NaCl-type NaI: theory against experiment

Pressure slope of the gap
- experiment: 143 meV/GPa (NaCl structure, from exciton energy shift)
- calculated, r²SCAN+rVV10: 174 meV/GPa

Cohesive energy
- experiment: 120.8 kcal/mol, or 2.619 eV per atom (298 K)
- experiment: 2.5 eV per atom (NaCl structure)
- experiment: 120.2 kcal/mol, or 2.606 eV per atom
- calculated, AFQMC, on the r²SCAN+rVV10 structure: 2.78 eV/atom
- calculated, r2SCAN: 2.65 eV/atom
- calculated, r²SCAN+rVV10: 2.77 eV/atom
- calculated, PBE: 2.48 eV/atom
- calculated, RPA, on the r²SCAN+rVV10 structure: 2.64 eV/atom
- calculated, diffusion Monte Carlo, on the r²SCAN+rVV10 structure: 2.76 eV/atom

C44
- experiment: 7.2 GPa (single crystal)
- calculated, r²SCANh: 8.1 GPa
- calculated, PBEsol: 6.74 GPa
- calculated, HSE06: 7.5 GPa
- calculated, PBE0: 7.5 GPa
- calculated, PBE: 6.99 GPa
- calculated, LDA: 7.51 GPa
- calculated, r2SCAN: 8.12 GPa
- calculated, OFR2: 7.6 GPa
- calculated, revTPSS: 7.1 GPa
- calculated, AM05: 6.7 GPa
- calculated, LAK: 9.7 GPa
- calculated, PBE+D3: 7.5 GPa
- calculated, HSE06+D3: 8.4 GPa
- calculated, PET-OMAD-S (machine-learned potential): 6.34 GPa